PBEsol predicts that BaAg₂O₂ in I4₁/amd, tetragonal (-0.5% (110) biaxial strain) (remark: doubtful: the differences between the cells may be largely numerical noise or rounding) has a mean electron mass of 0.94 m_e.